{"compound": "V₁₀NiPt", "space_group": "P-1", "method": "r2SCAN", "remark": "doubtful: the cell and its end members may not have kept one structure", "ΔE_mix vs. C2/m V₅Pt and C2/m V₅Ni [meV/atom]": -1.966}